{"formula": "orthorhombic ordered Rb0.5Li0.5Br (001)", "sg": "Cmcm", "case": "outermost layer a half-occupied layer of RbLiBr, subsurface Br", "xc": "r²SCAN+rVV10", "surface energy σ [J m-2]": 0.28}
{"formula": "zinc-blende Si0.5Ge0.5", "case": "C-for-Si substitution next to a B-for-Ge substitution (C_Si–B_Ge), ordered alloy structure", "xc": "DFT (r2SCAN)", "remark": "B_Ge–C_Si(-1) can rearrange into a lower defect; C_Si(0) can rearrange into a lower defect", "binding energy for (B_Ge–C_Si)′ formed from B_Ge′ + C_Si^{×} (positive = bound) [eV]": -0.60}
{"formula": "3C-SiC", "sg": "F-43m", "case": "Ca-for-Si substitution (Ca_Si)", "xc": "hybrid DFT (HSE06)", "remark": "further charges may be stable", "zero-phonon transition energy for hole capture by the q = -1 defect [eV]": 1.28, "reorganization energy for hole capture by the q = -1 defect [eV]": 0.42, "average phonon energy for hole capture in charge state -1 [meV]": 56, "lower bound on the Huang–Rhys factor S for hole capture in charge state -1": 7.5, "classical hole capture barrier (q = -1) [eV]": 0.44, "Eem (radiative h⁺ capture, initial charge -1) [eV]": 0.86}
{"formula": "tetragonal Mn13Si3 (001)", "sg": "P4mm", "case": "outermost layer Mn, subsurface 2 Si, Mn, 4 Mn and Mn", "xc": "DFT (r2SCAN)", "vacuum work function [eV]": 3.96}
{"formula": "monoclinic MgB2S4O16 (001)", "sg": "C2/c", "case": "outermost layer O, subsurface SO, from the bulk band edges", "xc": "hybrid DFT (HSE06)", "electron affinity χ [eV]": 2.11}
{"formula": "HoP", "sg": "Fm-3m", "xc": "DFT (r2SCAN)", "distance between the nearest holmium and phosphorus atoms [Å]": 2.82}
{"formula": "ZnSe", "sg": "Fm-3m", "case": "(210) surface, ending in ZnSe over ZnSe", "xc": "DFT (r2SCAN)", "vacuum work function [eV]": 5.27, "measured": "ZnSe (F-43m): work function = 4.84 eV"}
{"formula": "tetragonal UNa2F8", "sg": "I4/mmm", "case": "self-trapped hole (STH)", "xc": "DFT (r2SCAN)", "self-trapping energy EST [eV]": 1.49, "Et − Ev [eV]": 3.61, "lattice distortion energy [eV]": 2.12}
{"formula": "trigonal Bi2Mg2Ba", "sg": "P-3m1", "case": "Mg self-interstitial (Mg_i)", "xc": "r²SCAN+rVV10 with HSE06 band edges", "remark": "further charges may be stable", "E(+/2+) - E_VBM [eV]": 0.70, "E_CBM - E(+/2+) [eV]": 0.42, "E(0/+) - E_VBM [eV]": 0.96, "E_CBM - E(0/+) [eV]": 0.17}
{"formula": "cubic RhRuMnSb", "sg": "F-43m", "case": "neutral Ru-site vacancy (V_Ru), Ru-rich regime", "xc": "DFT (r2SCAN)", "defect formation energy [eV]": -0.14}
{"formula": "tetragonal Rh5Ta4Sb5 (110)", "sg": "I-4", "case": "outermost layer Sb, subsurface Rh and, on the other side, outermost layer Rh, subsurface TaSb", "xc": "DFT (r2SCAN)", "surface energy averaged over both terminations [J m-2]": 1.62, "mean tensile surface stress averaged over in-plane directions [N/m]": 1.5}
{"formula": "rhombohedral Ti4C3O (0001)", "sg": "R-3m", "case": "outermost layer a half-occupied layer of O, subsurface Ti", "xc": "DFT (r2SCAN)", "surface energy σ [J m-2]": 1.58}
{"formula": "tetragonal ordered PbZr0.25Ti0.75O3", "sg": "I4mm", "case": "Zr-site vacancy (V_Zr)", "xc": "r²SCAN with HSE06 band edges", "remark": "further charges may be stable", "E(4-/0) - E_VBM [eV]": 0.50, "E_CBM - E(4-/0) [eV]": 2.83}
{"formula": "double perovskite TaInBa2O6", "case": "F-for-O substitution (F_O)", "xc": "r²SCAN with HSE06 band edges", "remark": "further charges may be stable", "zero-phonon transition energy for hole capture by the q = 0 defect [eV]": 4.82, "reorganization energy for hole capture by the q = 0 defect [eV]": 1.04, "average phonon energy for hole capture in charge state 0 [meV]": 81, "lower bound on the Huang–Rhys factor S for hole capture in charge state 0": 12.8, "classical hole capture barrier (q = 0) [eV]": 3.42, "Eem (radiative h⁺ capture, initial charge 0) [eV]": 3.78}
{"formula": "sphalerite (ZnS)", "case": "S-site vacancy next to a Cl-for-S substitution (V_S–Cl_S)", "xc": "hybrid DFT (HSE06)", "E(+/3+) - E_VBM [eV]": 1.09, "E_CBM - E(+/3+) [eV]": 2.28}
{"formula": "tetragonal In2GeTe (101)", "sg": "I-42d", "case": "outermost layer a half-occupied layer of Te, subsurface In, from the bulk band edges", "xc": "r²SCAN+rVV10", "electron affinity χ [eV]": 4.90}